DFT results

According to optB88-vdW//rev-vdW-DF2, CCC* → C2* + C* on Al-terminated RuAl(100) (remark: the same calculation in rev-vdW-DF2 missed its lab check) has an activation energy (E_a) relative to the adsorbed reactant state of 1.45 eV. According to B2GP-PLYP-D3(BJ)//ωB97X-D3(BJ), the gas-phase dissociative electron attachment e⁻ + BH3(OMe2) → BH2(OMe2) + H⁻ (remark: not checked against measurements) has a reaction threshold energy from thermochemistry at 0 K of 3.77 eV. According to r²SCAN, the Cl_O defect in a-In-Ga-Zn-O with a cation ratio of In:Ga:Zn = 4:2:3 (O site, d(In–O) = 2.05, 2.10, 2.11 Å in the defect-free cell) (remark: a learned potential made the glass; not checked against measurements; one site in one model; in a larger cell the conduction band may take its electrons; includes a lasting rearrangement of the glass) has a (+/-) charge transition level below the CBM of -0.96 eV. At the r²SCAN level, Mo on Nb's site in NbN (P-6m2) (rich limits set by the pure elements or spontaneous vacancies, ignoring other compounds) (remark: not checked against measurements) shows a Mo impurity formation energy in the Nb-rich limit, referenced to bulk Mo of 1.32 eV and a Mo impurity formation energy in the N-rich limit, referenced to bulk Mo of -1.34 eV. At the PBEsol level, BaPdSb₂ (Cmcm) (at the r2SCAN equilibrium geometry, lattice constants ordered a < c < b) (remark: without dispersion, so weakly bound layers or chains may lie too far apart) shows a G/A (ballistic) across (111) of 0.307 ×10¹⁵ S/m². According to PBEsol on rescaled r²SCAN geometries (VASP), Ga_Si at the (0001) double Shockley stacking fault (2SSF) of type (6,2) in SiC (silicon carbide) (P6₃mc) (polytype 4H, Zhdanov indices listed towards the silicon face, defect charge -1, with respect to its bulk h site on whichever side of the polar fault is lower in energy) (remark: not checked against measurements; uncertain by about 0.01 eV from the potential step across the fault) has a relative defect energy ΔE at a cubic (k) site 0.9 Å from the fault mid-plane towards the anion-polar face of 0.214 eV, a site energy at 1.6 Å from the fault center toward the cation face (cubic stacking) of 0.149 eV and a site energy at 4.1 Å from the fault center toward the cation face (cubic stacking) of 0.082 eV. At the scalar-relativistic r²SCAN level, an isolated pair of neutral Si and Hg atoms (lowest electronic state found, spin-unrestricted) shows a ⟨S**2⟩ at r = 0.6 Å of 0.00, a ⟨S**2⟩ at r = 0.7 Å of 0.00, a ⟨S**2⟩ at r = 0.8 Å of 0.00, a ⟨S**2⟩ at r = 0.9 Å of 2.01, a ⟨S**2⟩ at r = 1 Å of 2.01 and a ⟨S**2⟩ at r = 1.1 Å of 2.01. According to LDA, Cd-substituted polar orthorhombic ZrO₂ with Cd on 3.12% of cation sites and 1.56% of the O sites vacant to compensate it (unstressed, one Zr₃₁CdO₆₃ SQS, uniform polarization inversion, SA-type oxygen displacement across the cation planes, Pbcm structure on the path) (remark: the same calculation in r2SCAN+rVV10 missed its lab check; real films switch at far lower fields) has an intrinsic E_c from the steepest slope of the path (forward) of 14.9 MV/cm and a homogeneous-switching coercive field from the path's steepest slope, backward of 14.9 MV/cm.